Calculated properties

Task: estimate the transition-state theory on r²SCAN+rVV10 result for the reaction N-H* + HfCl4 → N-HfCl3* + HCl on aminated m-HfO₂(001) with 3.8 bridging NH₂/nm² and 3.8 bridging OH/nm² (surface cell area 1.06 nm², p = 10 Pa) (remark: this method missed its lab check on sticking probabilities; the slab has a lower form; with estimated vibrations).
Answer: log10 of the attempt frequency for reaction from the adsorbed state in s⁻¹ at 250 °C 12.6 and log10[k(250 °C)/s⁻¹] for the adsorbed precursor state reacting 0.0

Q: What does transition-state theory on r²SCAN+rVV10 give for the reaction N-H* + Ru(dmbd)(CO)3 → N-Ru(CO)3(dmbd·H)* (Ru(dmbd)(CO)3 = tricarbonyl(2,3-dimethylbutadiene)ruthenium) on amorphous Si₃N₄ with 4.3 × 10¹⁴ F/cm² and 4.3 × 10¹⁴ NH/cm² (surface cell area 1.16 nm², p = 10 Pa) (remark: this method missed its lab check on sticking probabilities; its edge-sharing tetrahedra may be unusually reactive; one patch of a glass that a learned potential made; the slab has a lower form; with estimated vibrations)?
A: The log10 of the attempt frequency for reaction from the adsorbed state in s⁻¹ at 250 °C is 11.7 and the log10[k(250 °C)/s⁻¹] for the adsorbed precursor state reacting is -5.3.